When GdZnPO(11-20) surface in #166 (slab thickness = 9.7 Å) is calculated with DFT (PBEsol), the electron affinity (EA) is 3.22 eV.
When the (110) surface of Sr2Ru3O8 in C2/m (16.2 Å film) is calculated with hybrid DFT (HSE06), the electron affinity (EA) is 3.02 eV.
We ran DFT (PBEsol) on a (11-20)-oriented slab of FrLuSe2 (thickness: approx. 8 Å, indexing: ordered cell) and found that its electron affinity (EA) is 2.28 eV.
When Sc2InAlN4(110) surface in #123 (slab thickness = 11.1 Å) is calculated with r²SCAN+D3(BJ)-ATM, the electron affinity (EA) is 3.12 eV.
When InAlN2(010) surface in #33 (slab thickness = 10.0 Å) is calculated with hybrid DFT (HSE06), the electron affinity (EA) is 3.74 eV.
When a 2D slab of tetragonal bismuth oxychloride (1-layer) is calculated with rev-vdW-DF2, the electron affinity (EA) is 4.88 eV.
When Ba2NF(10-10) surface in #166 (slab thickness = 3.4 Å) is calculated with DFT (r2SCAN), the electron affinity (EA) is 1.39 eV.
We ran DFT (r2SCAN) on Cs2PbBrI3(100) surface in #71 (slab thickness = 8.8 Å) and found that its electron affinity (EA) is 3.02 eV.
We ran DFT (r2SCAN) on BeHg4Te5(010) surface in #8 (slab thickness = 8.9 Å) and found that its electron affinity (EA) is 4.07 eV.
When SiGeO4(010) surface in #65 (slab thickness = 12.3 Å) is calculated with r²SCAN+rVV10, the electron affinity (EA) is 5.27 eV.
When the (110) surface of CsNaMgO2 in C2/c (10.0 Å film) is calculated with hybrid DFT (HSE06), the electron affinity (EA) is 0.67 eV.
We ran HSEsol on a sheet of GeI2 in P63mc (2 layers) and found that its electron affinity (EA) is 3.62 eV.